crystal  case  functional  remark  Cu 2p3/2 core-level binding energy relative to E_F (calibrated against one experimental peak) [eV]  binding energy offset of the copper 2p3/2 photoemission peak from the substrate's own peak [eV]  initial-state term of ΔE_B(Cu 2p3/2) relative to the substrate line [eV]  Cu 2p3/2 XPS shift due to final-state effects, measured from the substrate's own peak [eV]
bare (111)-oriented copper surface  surface Cu atom (bonded to 9 Cu, and to 2 F of the adsorbate; 0.1 Å above the adsorbate-free surface's top heavy atom) beside reacted BrF3 (split into Br (on Cu) and 3 × F (on Cu)), surface coverage 1.14 nm⁻²  r2SCAN ΔSCF on r2SCAN+rVV10 geometries  its lab check passed, but had no case like this; other products may be lower  932.19  -0.61  -0.79  0.18